* bare, distorted (100) surface of cubic TaN, Mg atom (bonded to 7 C, and to N of the surface) of intact adsorbed MgCp2, adsorbate coverage of 0.65 per nm²: r2SCAN ΔSCF on r2SCAN+rVV10 geometries (remark: not checked against measurements; the thin slab distorts; the surface is metastable, as it has a lower form; partly dissociated, with a bond stretched by over 18%; the slab is probably too thin, so it may be 0.4 eV off) core-level Mg 2p3/2 binding-energy shift (relative to Mg bonded to 10 C in gaseous MgCp2, after adding the adsorbate-free surface's work function) -1.81 eV, initial-state part of the Mg 2p3/2 shift (relative to Mg bonded to 10 C in gaseous MgCp2, after adding the adsorbate-free surface's work function) 0.25 eV, final-state (screening) part of the Mg 2p3/2 shift (relative to Mg bonded to 10 C in gaseous MgCp2, after adding the adsorbate-free surface's work function) -2.06 eV
* bare Ge(100), with buckled dimers (p(2×2)), Mg atom (in C5H5Mg; bonded to 5 C, and to 2 Ge of the surface) of the adsorbed product of the step MgCp2 → Mg(C5H5)* + C5H5*, coverage 0.78 per nm²: r2SCAN ΔSCF on r2SCAN+rVV10 geometries (remark: not checked against measurements; the product may have lower forms) core-level Mg 2p3/2 binding-energy shift (relative to Mg bonded to 10 C in gaseous MgCp2) -1.60 eV, initial-state part of the Mg 2p3/2 shift (relative to Mg bonded to 10 C in gaseous MgCp2) 0.74 eV, final-state (screening) part of the Mg 2p3/2 shift (relative to Mg bonded to 10 C in gaseous MgCp2) -2.34 eV